WC-type NbN (P-6m2)
functional: PW91
electronic DOS in a window of about ±0.4 eV centered on the Fermi energy: 0.130 states/eV per atom

cubic Hf4C3N (Pm-3m, no. 221)
functional: LDA
electronic DOS in a window of about ±0.4 eV centered on the Fermi energy: 0.177 states/eV per atom
shear modulus (VRH average): 211.8 GPa
Young's modulus (Voigt–Reuss–Hill average): 507.0 GPa
energy relative to the composition-weighted average of HfC and HfN in their Fm-3m forms: -52.01 meV/atom
Poisson's ratio (Voigt–Reuss–Hill average): 0.197
longitudinal sound speed in the polycrystalline material: 6.457 km/s

monoclinic Si5C3 (Pm, no. 6), substitutional arsenic on the silicon site (site 4 of 5), 1 in 20
functional: r2SCAN
electronic DOS in a window of about ±0.4 eV centered on the Fermi energy: 0.136 states/eV per atom

Ti5Ge3 (P63/mcm), Hf substituting for Ti (8-fold site), 1 in 20
functional: WC
electronic DOS in a window of about ±0.4 eV centered on the Fermi energy: 0.722 states/eV per atom

tetragonal ruthenium aluminide (RuAl) (P4/mmm, no. 123), neutral missing ruthenium atom, under -2.4% of biaxial strain in the (001) plane, 32-atom cell
functional: PBEsol
electronic DOS in a window of about ±0.4 eV centered on the Fermi energy: 0.702 states/eV per atom

orthorhombic HfTaSi4 (F222, no. 22)
functional: RPBE
electronic DOS in a window of about ±0.4 eV centered on the Fermi energy: 0.247 states/eV per atom

rhombohedral Ti2CN (R-3m, no. 166)
functional: LDA
electronic DOS in a window of about ±0.4 eV centered on the Fermi energy: 0.324 states/eV per atom

cubic Mg3NiO4 (Pm-3m, no. 221)
functional: LDA
remark: not the ground state
electronic DOS in a window of about ±0.4 eV centered on the Fermi energy: 0.228 states/eV per atom
max. atomic spin moment ms: 0.000 Bohr magnetons

CsCl-type rhodium aluminide
functional: LDA
remark: doubtful
electronic DOS in a window of about ±0.4 eV centered on the Fermi energy: 0.306 states/eV per atom

rhombohedral AuSbTe2 (R3m, no. 160), substitutional lead on the gold site, 1 in 7
functional: PBE+D3(BJ)
electronic DOS in a window of about ±0.4 eV centered on the Fermi energy: 0.545 states/eV per atom

orthorhombic PtPdSi2 (Pmn21, no. 31), neutral palladium-on-platinum antisite defect, 32-atom cell
functional: PBE
electronic DOS in a window of about ±0.4 eV centered on the Fermi energy: 0.280 states/eV per atom

trigonal NbMoS4 (P-3m1, no. 164)
functional: LDA
remark: doubtful
electronic DOS in a window of about ±0.4 eV centered on the Fermi energy: 0.354 states/eV per atom

TaNbC2 (P-6m2), Sb substituting for Nb, 1 in 8
functional: PBE
remark: doubtful
electronic DOS in a window of about ±0.4 eV centered on the Fermi energy: 0.349 states/eV per atom

rhombohedral InGaAsSb (R3m, no. 160), substitutional zinc on the gallium site, under +1.5% of biaxial strain in the (0001) plane (on the ordered crystal's own axes), 14.3% Zn
functional: LDA
electronic DOS in a window of about ±0.4 eV centered on the Fermi energy: 0.156 states/eV per atom

hexagonal CrMoN2 (P63/mmc, no. 194), substitutional tin on the molybdenum site, 1 in 8
functional: LDA
remark: doubtful
electronic DOS in a window of about ±0.4 eV centered on the Fermi energy: 0.590 states/eV per atom

hexagonal Ba2Mn2Bi2O (P63/mmc, no. 194)
functional: PBEsol
remark: not the ground state
electronic DOS in a window of about ±0.4 eV centered on the Fermi energy: 0.406 states/eV per atom
spin polarisation in the vicinity of the Fermi level: -27.17 %
max. atomic spin moment ms: 3.505 Bohr magnetons

cubic Sr2VReO6 (Fm-3m, no. 225)
functional: PBEsol
electronic DOS in a window of about ±0.4 eV centered on the Fermi energy: 0.397 states/eV per atom
spin polarisation in the vicinity of the Fermi level: -6.11 %
max. atomic spin moment ms: 0.324 Bohr magnetons

orthorhombic Ta4CN3 (Fmm2, no. 42)
functional: PBEsol
electronic DOS in a window of about ±0.4 eV centered on the Fermi energy: 0.336 states/eV per atom
energy relative to the composition-weighted average of TaC and TaN in their P-6m2 forms: -32.48 meV/atom

tetragonal ordered Al0.5In0.5 (P4/mmm, no. 123), substitutional lead on the indium site, 1 in 16
functional: PBE
remark: doubtful
electronic DOS in a window of about ±0.4 eV centered on the Fermi energy: 0.407 states/eV per atom

tetragonal TiNiSi4 (P4/mmm, no. 123), substitutional platinum on the nickel site, 1 in 4
functional: PBEsol
electronic DOS in a window of about ±0.4 eV centered on the Fermi energy: 0.325 states/eV per atom

Nb2SC MAX phase (P63/mmc), B substituting for C, 1 in 8
functional: PBE
electronic DOS in a window of about ±0.4 eV centered on the Fermi energy: 0.417 states/eV per atom

ZrHfN2 (P4/mmm), neutral Hf-on-Zr antisite, 32-atom cell
functional: PBE
electronic DOS in a window of about ±0.4 eV centered on the Fermi energy: 0.300 states/eV per atom

VNbSe2S2 (P3m1), Br substituting for Se (next to 3 Nb), 1 in 8
functional: vdW-DF-cx
electronic DOS in a window of about ±0.4 eV centered on the Fermi energy: 0.635 states/eV per atom
spin polarisation in the vicinity of the Fermi level: 19.50 %
max. atomic spin moment ms: 0.890 Bohr magnetons

orthorhombic CoNiB (Ima2, no. 46)
functional: LDA
electronic DOS in a window of about ±0.4 eV centered on the Fermi energy: 1.168 states/eV per atom
spin polarisation in the vicinity of the Fermi level: -4.12 %
max. atomic spin moment ms: 0.078 Bohr magnetons

HfPtSi2 (Pmc21), Au substituting for Pt, under -1.2% of biaxial strain in the (010) plane (on the ordered crystal's own axes), 25% Au
functional: r2SCAN
remark: doubtful: the average over energy may be far from the value at the Fermi level itself, and can even change the other way
electronic DOS in a window of about ±0.4 eV centered on the Fermi energy: 0.438 states/eV per atom

monoclinic rhodium silicide (RhSi) (P21/c, no. 14), (010) face, 4.6 Å film
functional: RPBE
electronic DOS in a window of about ±0.4 eV centered on the Fermi energy: 0.397 states/eV per atom

hexagonal MoAl5 (P6322, no. 182)
functional: LDA
electronic DOS in a window of about ±0.4 eV centered on the Fermi energy: 0.194 states/eV per atom

trigonal SnHfNb2S8 (P3m1, no. 156)
functional: r2SCAN+D3(BJ)
electronic DOS in a window of about ±0.4 eV centered on the Fermi energy: 0.326 states/eV per atom

MoGeSi (I4mm)
functional: PBE
electronic DOS in a window of about ±0.4 eV centered on the Fermi energy: 0.177 states/eV per atom

cubic ScNi2 (Fd-3m, no. 227)
functional: r2SCAN
remark: doubtful: the average over energy may be far from the value at the Fermi level itself, and can even change the other way
electronic DOS in a window of about ±0.4 eV centered on the Fermi energy: 0.721 states/eV per atom

CoPdNi (P3m1)
functional: PBEsol
electronic DOS in a window of about ±0.4 eV centered on the Fermi energy: 1.207 states/eV per atom
spin polarisation in the vicinity of the Fermi level: -65.90 %
max. atomic spin moment ms: 1.818 Bohr magnetons

ZrMn2 Laves phase
functional: LDA
electronic DOS in a window of about ±0.4 eV centered on the Fermi energy: 1.385 states/eV per atom
max. atomic spin moment ms: 0.000 Bohr magnetons